| Compound | Space group | Method | Calculated density [g/cm3] | Formation energy with respect to competing phases [meV per atom] | Cohesive energy [eV/atom] | DOS at EF [per eV per atom] |
|---|---|---|---|---|---|---|
| Au3Pt2 | R-3m, #166 | r2SCAN+rVV10 | 19.93 | 26 | 4.65 | 0.65 |